Calculated properties

| formula | system | functional | remark | ionisation energy on the higher-vacuum-level side [eV] | ionization energy of the surface with the lower vacuum level [eV] | electron affinity χ on the side with the higher vacuum level [eV] | EA (lower-vacuum-level face) [eV] | theoretical E_gap (counting any surface states) [eV] |
|---|---|---|---|---|---|---|---|---|
| unsupported (101) nanosheet comprising 7 cationic layers of orthorhombic Pbcn-HfO2 | pristine surface, indexed using lattice parameters 4.9, 5.7 and 5.2 Å | r2SCAN+rVV10 | not checked against measurements; the k-mesh can miss a band edge | 6.73 | 6.42 | 2.38 | 2.07 | 4.3 |
| unsupported (011) nanosheet comprising 8 cationic layers of orthorhombic Pbcn-Hf0.5Zr0.5O2 | indices in the a, b, c = 4.9, 5.7, 5.2 Å setting, Hf/Zr alternating plane by plane, adsorbate-free | one-shot HSE06 on r2SCAN+rVV10 orbitals and geometries | not checked against measurements; the k-mesh can miss a band edge | 8.16 | 7.88 | 2.49 | 2.21 | 5.7 |